First-principles data

Calculations on a vacuum-separated ZrO2 (101) slab containing 5 cation planes and constructed from the tetragonal structure (space group P42/nmc) (indexed with a = 3.6 Å, b = 3.6 Å, c = 5.2 Å, coverage of 3 H2O per 45 Å² on each surface) with r2SCAN+rVV10 (remark: not checked against measurements) yield an avg. bond length (cation layer no. 1 from the surface, top/bottom avg.) of 2.124 angstrom, an avg. bond length (cation layer no. 2 from the surface, top/bottom avg.) of 2.144 angstrom and an avg. bond length (cation layer no. 3 from the surface, top/bottom avg.) of 2.149 angstrom.

With r2SCAN+rVV10, we obtain for free-standing wz-ZnO(10-10) (bulk space group P6_3mc, thickness of 6 cation layers) (5 adsorbed H2O per face in a 2×1 cell (34 Å²)) (remark: not checked against measurements) an avg. bond length (cation layer no. 1 from the surface, top/bottom avg.) of 1.961 angstrom, an avg. bond length (cation layer no. 2 from the surface, top/bottom avg.) of 1.969 angstrom and an avg. bond length (cation layer no. 3 from the surface, top/bottom avg.) of 1.969 angstrom.

Calculations on an m-HfO2 (-111) slab in vacuum (P21/c, 5 cation layers) (under -1.5% biaxial strain, clean surfaces) with r2SCAN+rVV10 (remark: not checked against measurements) yield an avg. bond length (cation layer no. 1 from the surface, top/bottom avg.) of 2.094 angstrom, an avg. bond length (cation layer no. 2 from the surface, top/bottom avg.) of 2.114 angstrom and an avg. bond length (cation layer no. 3 from the surface, top/bottom avg.) of 2.113 angstrom.

With r2SCAN+rVV10, we obtain for a free-standing (10-10) film of 6 cation layers cut from wurtzite (P63mc) AlN (2×1 cell, with 2 H2O taken up on each face per 31 Å² cell) (remark: not checked against measurements) an avg. bond length (cation layer no. 1 from the surface, top/bottom avg.) of 1.857 angstrom, an avg. bond length (cation layer no. 2 from the surface, top/bottom avg.) of 1.889 angstrom and an avg. bond length (cation layer no. 3 from the surface, top/bottom avg.) of 1.888 angstrom.